Crystal & Symmetry & System & experimental value & Method & Remark & Result \\
\hline
Al$_{3}$FeCo$_{2}$Ni$_{2}$ intermetallic & I4mm, tetragonal & - & - & PBEsol & - & lattice constant a 4.047 Å; lattice constant c 11.16 Å \\
SnCdSSe & R3m & sheet, 1 layer & - & HSE06@PBE & - & calculated band gap 1.7 eV \\
ZnAg$_{3}$ intermetallic & P6$_{3}$/mmc, hexagonal & neutral oxygen interstitial defect, supercell of 24 atoms, under silver-rich conditions & - & PBEsol & - & formation energy -0.4 eV \\
CSi$_{7}$ & P3m1, trigonal & (11-20) slab, 9.1-Å-thick slab & - & PBEsol & - & calculated band gap 0.4 eV \\
yttrium scandium nitride YSc$_{4}$N$_{5}$ & R-3m, rhombohedral & - & - & PBE & - & calculated gap between filled and empty levels 0.000 eV \\
NiAs-type chromium antimonide & - & (11-20) slab, 6.0-Å-thick slab & - & PBE & - & net magnetic moment 1.5 μB/atom \\
1T-chromium ditelluride & - & nanosheet, N = 2 layers & - & rev-vdW-DF2 & - & calculated band gap 0.0 eV \\
δ-gallium selenide & P6$_{3}$mc, hexagonal & nanosheet, N = 3 layers & GaSe (phase not stated): electron affinity 3.35 eV & PBE+D3(BJ) & - & electron affinity 4.1 eV \\
ordered Hf$_{0.5}$Ti$_{0.5}$Si$_{3}$O$_{8}$ & C2, monoclinic & - & - & PBEsol & - & energy of mixing from TiSi3O8 and HfSi3O8 in the C2 structure -0.778 meV/atom \\
Li2TiSiO5 & P4/nmm & neutral Li-on-Ti antisite, 36-atom cell & - & rSCAN & - & net spin moment of the cell 3 μB; largest spin moment on one atom 1.109 μB \\
ordered CdS$_{0.2}$Se$_{0.4}$Te$_{0.4}$ & R3m, rhombohedral & - & - & PBE & - & lattice constant a 4.466 Å; lattice constant c 54.75 Å \\
ordered Hf$_{0.5}$Zr$_{0.5}$Sn$_{0.5}$Ge$_{0.5}$O$_{4}$ & Pm, monoclinic & - & - & HSE06@PBE & - & calculated band gap 3.9 eV \\
ordered Hf$_{0.5}$Ti$_{0.5}$O$_{2}$ & I-4m2, tetragonal & niobium-on-titanium substitution, 1 in every 5 substituted & - & PBEsol & doubtful & net spin moment of the cell 0.110 μB; largest spin moment on one atom 0.018 μB \\
ordered Mo$_{0.5}$W$_{0.5}$Si$_{2}$ & Cmmm, orthorhombic & - & - & PBE & - & mean distance from Mo to its 10 nearest neighbours 2.626 Å \\
cesium potassium selenide CsKSe & F-43m, cubic & (110) slab, 8.5-Å-thick slab & - & WC & - & electron affinity 1.7 eV \\
WC-type NbN & P-6m2 & (11-20) surface, 4.4 Å film & - & LDA & doubtful: it includes the strain energy of another functional's geometry & surface energy 3.4 J/m2 \\
SnBiSbTe4 & R3m & sheet, 2 layers & - & WC & doubtful & ionization energy 4.8 eV \\
L12 TiZn3 & Pm-3m & (111) surface, 6.7 Å film & - & PET-MAD-S 1.6 (machine-learned potential) & - & surface energy 1.6 J/m2 \\
lead germanide PbGe$_{5}$ & C2/m, monoclinic & - & - & PET-OMat-S (machine-learned potential) & - & lowest optical phonon at the zone centre (negative if imaginary) 13.09 cm⁻¹ \\
ordered Mg$_{0.6}$Zn$_{0.4}$O & R-3m, rhombohedral & gallium-on-zinc substitution, 1 in every 8 substituted & - & PBE+D3(BJ) & doubtful: it includes the strain energy of another functional's geometry & substitution energy 1.1 eV \\
rock-salt LaTe & Fm-3m & (110) surface, 6.8 Å film & - & r2SCAN & doubtful & work function 2.6 eV \\
Rh$_{2}$Sn intermetallic & Pnma, orthorhombic & (100) slab, 8.3-Å-thick slab & - & PET-OMAD-S (machine-learned potential) & - & surface energy 1.7 J/m2 \\
B2 CoAl & Pm-3m & (110) surface, 10.1 Å film & - & LDA & - & work function 4.9 eV \\
ordered Hf$_{0.5}$Zr$_{0.5}$O$_{2}$ & I4$_{1}$/a, tetragonal & (110) slab, 5.4-Å-thick slab & - & PBEsol & - & calculated smallest direct gap 2.842 eV \\